DFT results

We ran PBEsol on Sn replacing Y in YAP (YAlO<sub>3</sub>) (sublattice concentration 1/8) and found that its total magnetic moment per cell is 1 μ_B and its maximum local spin moment is 0.229 μ_B. We ran WC on P replacing S (site 5 of 6) in Cd<sub>3</sub>HgZn<sub>2</sub>S<sub>6</sub> (P3m1, No. 156) (sublattice concentration 1/18) (remark: doubtful) and found that its total magnetic moment per cell is 0.391 μ_B and its maximum local spin moment is 0.087 μ_B. We ran PBEsol on a neutral Ni antisite on the Mn site in double perovskite Sm<sub>2</sub>MnNiO<sub>6</sub> (supercell size: 40 atoms) (remark: doubtful) and found that its total magnetic moment per cell is 56.78 μ_B and its maximum local spin moment is 5.008 μ_B. When neutral Cu in an interstitial position in Ga<sub>6</sub>AlPAs<sub>6</sub> (R3m, No. 160) (supercell size: 42 atoms) is calculated with PBEsol (remark: doubtful), the total magnetic moment per cell is 0.038 μ_B and the maximum local spin moment is 0.005 μ_B. When a neutral Lu antisite on the Na site (site 1 of 2) in Na<sub>3</sub>LuCl<sub>6</sub> (R-3, No. 148) (supercell size: 30 atoms) is calculated with PBEsol (remark: doubtful: the moment doesn't fit the electron count, so bands are partly filled on this k-mesh), the total magnetic moment per cell is 1.875 μ_B and the maximum local spin moment is 0.326 μ_B. When Sc substituting for Ca in cubic antiperovskite Ca3GeO (Pm-3m) (1 in 24) is calculated with sX-LDA (remark: doubtful), the total magnetic moment per cell is 2.981 μ_B and the maximum local spin moment is 0.258 μ_B. We ran r²SCAN+D3(BJ)-ATM on P replacing S (site 1 of 3) in Ba<sub>2</sub>HfS<sub>4</sub> (P2<sub>1</sub>/m, No. 11) (sublattice concentration 1/16) and found that its total magnetic moment per cell is 1 μ_B and its maximum local spin moment is 0.478 μ_B. We ran PBEsol on a neutral Cd vacancy (next to 3 Se and 1 Te) in MgCd<sub>4</sub>Se<sub>2</sub>Te<sub>3</sub> (Cm, No. 8) (supercell size: 30 atoms) (remark: doubtful: the moment doesn't fit the electron count, so bands are partly filled on this k-mesh) and found that its total magnetic moment per cell is 0.509 μ_B and its maximum local spin moment is 0.079 μ_B. We ran r²SCAN+rVV10 on a neutral Mn interstitial in BaMnS<sub>2</sub>O<sub>8</sub> (R-3, No. 148) (supercell size: 36 atoms) and found that its total magnetic moment per cell is 20 μ_B and its maximum local spin moment is 4.442 μ_B. When I replacing S (site 1 of 4) in SeS<sub>2</sub> (P1, No. 1) (x_I = 6.25%) is calculated with rVV10, the total magnetic moment per cell is 1 μ_B and the maximum local spin moment is 0.301 μ_B. When a neutral Sc interstitial in ScGaAlN<sub>3</sub> (Cmc2<sub>1</sub>, No. 36) (supercell size: 24 atoms) is calculated with PBEsol, the total magnetic moment per cell is 0.950 μ_B and the maximum local spin moment is 0.067 μ_B. We ran PBEsol on Sn replacing P in BaFe<sub>2</sub>P<sub>2</sub>O<sub>8</sub> (R-3, No. 148) (x_Sn = 12.5%) and found that its total magnetic moment per cell is 33 μ_B and its maximum local spin moment is 3.535 μ_B. When In replacing Si (site 1 of 2) in kyanite (Al<sub>2</sub>SiO<sub>5</sub>) (sublattice concentration 1/4) is calculated with r2SCAN, the total magnetic moment per cell is 1 μ_B and the maximum local spin moment is 0.409 μ_B. When a neutral Mo antisite on the S site (site 3 of 5) in Mo<sub>3</sub>S<sub>5</sub>Se (P3m1, No. 156) (supercell size: 36 atoms) is calculated with optB88-vdW, the total magnetic moment per cell is 2 μ_B and the maximum local spin moment is 1.885 μ_B. We ran PBEsol+D3(BJ) on a neutral Te vacancy in Mg<sub>2</sub>CdTeO<sub>6</sub> (R3, No. 146) (supercell size: 40 atoms) and found that its total magnetic moment per cell is 6.002 μ_B and its maximum local spin moment is 0.670 μ_B. When a neutral As vacancy (site 3 of 5) in In<sub>4</sub>Ga<sub>2</sub>PAs<sub>5</sub> (Pm, No. 6) (supercell size: 24 atoms) is calculated with rev-vdW-DF2 (remark: doubtful), the total magnetic moment per cell is 0.405 μ_B and the maximum local spin moment is 0.045 μ_B. When Mn replacing Sn in kesterite Cu<sub>2</sub>ZnSnSe<sub>4</sub> (sublattice concentration 1/4) is calculated with r²SCAN+rVV10 (remark: doubtful: the moment doesn't fit the electron count, so bands are partly filled on this k-mesh), the total magnetic moment per cell is 3.222 μ_B and the maximum local spin moment is 4.131 μ_B. When Hg substituting for Li in RbLiCrO4 (P63) (1 in 6) is calculated with vdW-DF2, the total magnetic moment per cell is 1 μ_B and the maximum local spin moment is 0.281 μ_B. We ran PBEsol on Mo replacing Cr (6-fold site) in Cr<sub>3</sub>AgO<sub>8</sub> (P-1, No. 2) (sublattice concentration 1/9) (remark: doubtful: it relaxed to a cell whose proportions differ from the given one's by over 8%) and found that its total magnetic moment per cell is 4.01 μ_B and its maximum local spin moment is 2.035 μ_B. We ran r2SCAN on La replacing Ba (site 3 of 3) in Ba<sub>3</sub>Y<sub>4</sub>O<sub>9</sub> (R3, No. 146) (x_La = 16.7%) and found that its total magnetic moment per cell is 1 μ_B and its maximum local spin moment is 0.085 μ_B. We ran TPSS on neutral O in an interstitial position in Li<sub>2</sub>CrCl<sub>4</sub> (C2/c, No. 15) (supercell size: 28 atoms) (remark: not the ground state; doubtful) and found that its total magnetic moment per cell is 1.945 μ_B and its maximum local spin moment is 3.660 μ_B. We ran PBEsol on a neutral Bi antisite on the Mo site (5-fold site) in CuBiMo<sub>2</sub>O<sub>8</sub> (P1, No. 1) (supercell size: 36 atoms) and found that its total magnetic moment per cell is 1 μ_B and its maximum local spin moment is 0.435 μ_B. We ran HSE06 on a neutral S vacancy (site 1 of 2) in TlFeS<sub>2</sub> (C2/m, No. 12) (supercell size: 32 atoms) and found that its total magnetic moment per cell is 28 μ_B and its maximum local spin moment is 3.418 μ_B. We ran r²SCAN+rVV10 on a neutral Fe antisite on the S site in NaFeS<sub>2</sub>O<sub>8</sub> (C2/m, No. 12) (supercell size: 36 atoms) (remark: not the ground state) and found that its total magnetic moment per cell is 17 μ_B and its maximum local spin moment is 4.054 μ_B.